With DFT-PBEsol, we obtain for tetragonal Ba2 Hg1 O4 Zn1 (space group P4/mmm, tetragonal) (+2% biaxial strain in the (001) plane, other dimensions held) (remark: doubtful: the gap is so narrow that the bands may be crossed or inverted) a computed lowest direct band-gap energy E_dir of 1.389 eV.